Computed values

rock-salt MgO with 4 Be for Mg in 16 formula units, one quasi-random cell, (111) film clamped to the lattice of VN, space group P1 by r²SCAN+rVV10 (remark: not checked against measurements; for one orientation of the dopants) → average distance from Be to its bonded neighbors 1.599 angstrom, shortest Be–ligand distance 1.519 angstrom, effective co-ordination number of beryllium 3, greatest distance of any Be atom from its ideal site 0.99 angstrom, average distance from Mg to its bonded neighbors 2.068 angstrom, shortest Mg–ligand distance 1.964 angstrom
wurtzite MgO with 12 Be for Mg in 16 formula units, lowest arrangement found, stress-free, space group Pmn21 by r²SCAN+rVV10 (remark: not checked against measurements; the wurtzite cell's phonons weren't tested) → average distance from Be to its bonded neighbors 1.658 angstrom, effective co-ordination number of beryllium 3.9, average distance from Mg to its bonded neighbors 1.938 angstrom, effective co-ordination number of magnesium 4